DFT results

Cu2HgGeSe3S (space group Cm)
functional: HSE06 with spin–orbit coupling
electron effective mass along the lightest direction: 0.091 mₑ
maximum electron effective mass m*e,max over all directions: 0.11 mₑ
electron DOS effective mass: 0.089 mₑ
Nc at 300 K: 6.6e+17 cm^-3
effective mass of holes: 0.55 mₑ
minimum hole effective mass over all directions: 0.30 mₑ

ZnS (space group P3m1)
functional: HSE06 with spin–orbit coupling
electron effective mass along the lightest direction: 0.21 mₑ
maximum electron effective mass m*e,max over all directions: 0.38 mₑ
electron DOS effective mass: 0.21 mₑ
Nc at 300 K: 2.3e+18 cm^-3
effective mass of holes: 1.4 mₑ
minimum hole effective mass over all directions: 1.2 mₑ
expt.: ZnS (hexagonal (C6v)): electron mass = 0.28 m_e (single crystal); ZnS (phase not stated): hole mass = 0.59 m_e

Ag2SnSe3 (space group Imm2)
functional: HSE06 with spin–orbit coupling
electron effective mass along the lightest direction: 0.046 mₑ
maximum electron effective mass m*e,max over all directions: 0.12 mₑ
electron DOS effective mass: 0.064 mₑ
Nc at 300 K: 4.1e+17 cm^-3
effective mass of holes: 0.47 mₑ
minimum hole effective mass over all directions: 0.19 mₑ

Bi4GeSe7 (space group P-3m1)
functional: HSE06 with spin–orbit coupling
electron effective mass along the lightest direction: 0.12 mₑ
maximum electron effective mass m*e,max over all directions: 0.61 mₑ
electron DOS effective mass: 0.16 mₑ
Nc at 300 K: 1.6e+18 cm^-3
effective mass of holes: 0.26 mₑ
minimum hole effective mass over all directions: 0.20 mₑ